According to TASK, the oxygen-vacancy–fluorine complex near the interface of SiO<sub>2</sub>-capped polar Al<sub>0.25</sub>Ga<sub>0.75</sub>N (1.0 Å into the amorphous SiO2 from interface 1, the metal face, (0001), of Al0.25Ga0.75N against SiO2) (remark: one site in one model; shallow levels aren't counted) has a lowest-energy charge state with the Fermi level at the Al<sub>0.25</sub>Ga<sub>0.75</sub>N valence band edge of 1 e and a stable charge state at the CBM of Al<sub>0.25</sub>Ga<sub>0.75</sub>N of -1 e. At the ωB97X-D3(BJ) level, the gas-phase addition Mo((CH3)3CN)2Cl2 + HI → Mo((CH3)3CNH)((CH3)3CN)Cl2I shows a partial charge on the product's molybdenum atom (Hirshfeld scheme) of 0.68 e. According to LDA, a stack of 6 MoS<sub>2</sub> monolayers in AbA CaC AbA BcB CaC AbA order (sites lettered from the bottom, anions in capitals) (remark: not checked against measurements) has an E<sub>VBM</sub> − E<sub>vac</sub> (top side) of -5.534 eV and an energy of the conduction band bottom with the top-side vacuum level set to zero of -4.859 eV. According to transition-state theory with Eckart tunneling on ωB97M-V//ωB97X-D3(BJ), the formation of W(OH)BrF<sub>4</sub> from WOF<sub>4</sub> and HBr via gas-phase addition (remark: not checked against measurements; may be far slower at low pressure) has a log10(k<sub>∞</sub>/cm³ molecule⁻¹ s⁻¹) at 100 °C of -25.5, a log10(k<sub>∞</sub>/cm³ molecule⁻¹ s⁻¹) at 200 °C of -23.0, a log10(k<sub>∞</sub>/cm³ molecule⁻¹ s⁻¹) at 300 °C of -21.2 and a log10(k<sub>∞</sub>/cm³ molecule⁻¹ s⁻¹) at 400 °C of -20.0. At the rev-vdW-DF2 level, As substitutional at the Ga site of freestanding single-layer GaS (remark: not checked against measurements) shows a formation energy in the 0 charge state from solid As and solid Ga of 2.49 eV. At the harmonic transition-state theory on optB88-vdW//rev-vdW-DF2 level, the reaction Al(C2H5)(dmap)* → Al(dmap)* + C2H5* on Al/Cu-terminated θ-CuAl2(101) (dmap: 1-dimethylamino-2-propoxide) (remark: the same calculation in rev-vdW-DF2 missed its lab check on barriers) shows a 200 °C forward rate constant, log10(k/s⁻¹) of 1.6, a 300 °C forward rate constant, log10(k/s⁻¹) of 3.5, a 400 °C forward rate constant, log10(k/s⁻¹) of 4.8 and a log10(k<sub>rev</sub>/s⁻¹) at 300 °C, per site at unit coverages of 5.2. At the RPBE//rev-vdW-DF2 level, the reaction Ru(acac)2(CO)2* → Ru(CH3C(O)CC(CH3)O)(acac)(CO)2* + H* on Al-terminated RuAl(100) precovered with 14.9 Al per nm² (1.61 nm² cell, acac: acetylacetonate) (remark: the program warned about an electronic state; an adsorbed state may be short-lived; the layer is metastable; the reactant is unbound in this method, so this means little) shows an intrinsic activation energy of the surface step, from the adsorbed reactant of 1.68 eV. According to DD-PBE0 on HSE06 geometries, the O self-interstitial adjacent to W incorporated on the Hf sublattice in m-HfO<sub>2</sub> (charge +1, spin 1/2, about C1 symmetry, nucleus: Hf with 7 O at 2.05 to 2.27 Å, 3.05 Å from the atom with the most spin) (remark: this charge is never the stable one; the isotropic part lacks core polarization) has a ¹⁷⁷Hf isotropic hyperfine parameter a<sub>iso</sub> of -10.4 MHz and a dipolar ¹⁷⁷Hf hyperfine coupling constant T (A∥ = a<sub>iso</sub> + 2T) of -0.35 MHz. At the harmonic transition-state theory on r²SCAN+rVV10//rev-vdW-DF2 level, the surface reaction SiF<sub>2</sub>I_ads → SiFI_ads + F_ads on Ti<sub>5</sub>Si<sub>3</sub>(0001), Si/Ti termination (remark: the same calculation in rev-vdW-DF2 missed its lab check on barriers; run without spin, with rev-vdW-DF2's change with spin added; the program warned about an electronic state; the barrier may be too low, as DFT didn't follow the whole path) shows a 200 °C forward rate constant, log10(k/s⁻¹) of 6.1, a 300 °C forward rate constant, log10(k/s⁻¹) of 7.3, a 400 °C forward rate constant, log10(k/s⁻¹) of 8.1 and a log10(k<sub>rev</sub>/s⁻¹) at 300 °C, per site at unit coverages of -1.8. According to DD-r²SCAN, interstitial Ta in α-Al2O3 (R-3c) (net spin 1 μB at charge +4 and 0 μB at charge +3) (remark: the same atoms are lower as another defect; an unsure charge correction) has a configuration-coordinate difference ΔQ between the q = +4 and q = +3 equilibrium geometries of 4.55 amu^½ Å and a maximum atomic displacement between charge states +4 and +3 of 0.80 Å. At the binary-encounter-Bethe (BEB) theory on Hartree-Fock orbitals with an ωB97M-V threshold level, gaseous V(NtBu)F3 (name: (tert-butylimido)trifluorovanadium) (remark: not checked against measurements; its ionization threshold is unsure) shows a 12 eV total electron ionisation (EI) cross-section of 0.207 Å², a 15 eV total electron ionisation (EI) cross-section of 0.777 Å², a 20 eV total electron ionisation (EI) cross-section of 3.40 Å², a 30 eV total electron ionisation (EI) cross-section of 8.81 Å², a 50 eV total electron ionisation (EI) cross-section of 14.2 Å² and a 70 eV total electron ionisation (EI) cross-section of 16.1 Å². At the r²SCAN+rVV10 level, lithium and gallium co-doped ZnO, rocksalt phase, at 16.7% and 16.7% of the cation sites, respectively (stress-free, one quasi-random Zn32Li8Ga8O48 cell) (remark: this method missed its lab check) shows an energy difference from the wurtzite phase, E − E<sub>wurtzite</sub> of 42.6 meV per formula unit.